Calculated properties

Within HSE12s+SOC, the (11-20) Bi$_{2}$AsS surface (#166) (4.0 Å film) (remark: doubtful: it includes the strain energy of another functional's geometry) is found to have an E$_{surf}$ of 0.19 J/m^2.

the (010) TiIn$_{2}$ surface (#65) (13.1 Å film) was studied in r2SCAN+SOC, where its E$_{surf}$ equals 1.04 J/m^2.

Within HISS, CsCl-type RhIn is found to have a DOS within ~0.4 eV of E$_{F}$ of 0.376 states/eV per atom.

Within r²SCAN, a neutral H interstitial in zinc-blende BePo (F-43m) (32-atom cell) (remark: doubtful) is found to have a largest local magnetic moment (spin contribution) of 0.579 μB.

Within GGA-PBEsol, a neutral La vacancy in SrLaPt2P2 (P63/mmc) (36-atom cell, from the pure elements) is found to have a ΔE$_{f}$ of 5.31 eV.

Within HSE, a (100)-oriented slab of CaAu$_{2}$GaAl (about 8 Å thick) is found to have a workfunction of 3.93 eV.

the (10-10) Mg$_{3}$La$_{3}$Au$_{2}$In surface (#189) (6.5 Å film) was studied in r2SCAN+SOC (remark: doubtful: it includes the strain energy of another functional's geometry), where its E$_{surf}$ equals 1.05 J/m^2.

Substitutional Zr on the Ta site in Ta$_{2}$CSb$_{2}$ (#166) (1 in 14) was studied in PET-OMat-S (machine-learned potential) (remark: doubtful: it includes the strain energy of another functional's geometry), where its substitutional energy equals -0.73 eV.

Substitutional P on the Te site (site 1 of 5) in MgCd$_{5}$SeTe$_{5}$ (#6) (1 in 10) was studied in optB88-vdW, where its calculated largest energy gap near the Fermi level equals 0.583 eV and its calculated highest occupied to lowest unoccupied eigenvalue gap equals 0.000 eV.

Within vdW-DF-cx, Pd$_{5}$Al$_{3}$ (#55) is found to have a DOS within ~0.4 eV of E$_{F}$ of 0.332 states/eV per atom.

Within HSEsol, the (110) surface of Ru2CoNi2Al5 (P4mm) (8.3 Å film) is found to have a workfunction of 4.98 eV.

Within r2SCAN+D3(BJ), In6TeS2Se3 (Cm) is found to have an E$_{form}$ of -0.65 eV atom⁻¹.

Cr substituting for Cu (site 2 of 2) in Cu2ZnGeTe4 (I-4) (1 in 8) was studied in r²SCAN, where its substitutional energy equals 0.39 eV.

the (11-20) NaZr$_{2}$AsTe$_{2}$ surface (#166) (4.0 Å film) was studied in HSE, where its calculated band-gap energy equals 0.34 eV.

Substitutional Au on the Co site (11-fold site) in FeCo$_{2}$Ge$_{2}$ (#51) (1 in 12) was studied in r²SCAN, where its DOS within ~0.4 eV of E$_{F}$ equals 0.572 states/eV per atom, its DOS spin polarization near E$_{F}$ equals -28.38 %, its net spin magnetic moment per cell equals 21.42 μB and its largest local magnetic moment (spin contribution) equals 2.904 μB.

Within r2SCAN+D3(BJ), a neutral Mg monovacancy in MgIrRhAl (#216) (32-atom cell, from the pure elements) (remark: doubtful) is found to have a ΔE$_{f}$ of 3.22 eV.

Pd substituting for Mo in Mo3Ir (Pm-3n) (1 in 24) was studied in optPBE-vdW, where its substitutional energy equals 0.18 eV.

Within HSE, substitutional Bi on the Te site (site 2 of 2) in Ge$_{6}$SSe$_{3}$Te$_{2}$ (#1) (1 in 8) (remark: doubtful: it includes the strain energy of another functional's geometry) is found to have a substitutional energy of 1.42 eV.

Sc$_{6}$IrSe$_{2}$ (#189) was studied in r²SCAN, where its a-axis lattice constant equals 7.469 angstrom, its c-axis lattice parameter equals 3.758 angstrom, its calculated density equals 5.669 g/cm^3, its avg. NN distance r$_{NN}$ equals 2.800 angstrom and its average bond length from Se to its 9 closest atoms equals 2.924 angstrom.

the (100) SrPt$_{2}$ZnGe surface (#119) (10.8 Å film) was studied in HISS (remark: doubtful: it includes the strain energy of another functional's geometry), where its E$_{surf}$ equals 1.01 J/m^2.

A neutral Ba monovacancy in BaMg$_{4}$Pd (#51) (24-atom cell) was studied in r²SCAN, where its mean outward relaxation of the nearest neighbours around the defect equals -0.052 angstrom and its maximum atomic displacement in the host lattice equals 0.202 angstrom.

Within rev-vdW-DF2, Hf$_{3}$SSe$_{2}$Te$_{3}$ (#146) is found to have an E$_{form}$ of -1.14 eV atom⁻¹.

Ti substituting for In (next to 4 P) in In4AlP3Sb2 (I-4m2) (1 in 12) was studied in DD-RSH-CAM, where its calculated largest energy gap near the Fermi level equals 1.066 eV, its calculated highest occupied to lowest unoccupied eigenvalue gap equals 1.066 eV, its net spin magnetic moment per cell equals 1 μB and its largest local magnetic moment (spin contribution) equals 0.881 μB.

A neutral Sc antisite on the Ti site in ScCoTiSi$_{2}$ (#12) (30-atom cell, from the pure elements) was studied in HSE (remark: doubtful: it includes the strain energy of another functional's geometry), where its ΔE$_{f}$ equals -0.15 eV.